DFT results

At the PBEsol level, Ba2MgSeO6 (Fm-3m) shows a birefringence (extraordinary less ordinary index) of 0.000 and an onset of strong absorption (10 per μm) of 5.488 eV. According to EV93, LiLuNiSn (F-43m) has a birefringence (extraordinary less ordinary index) of 0.000.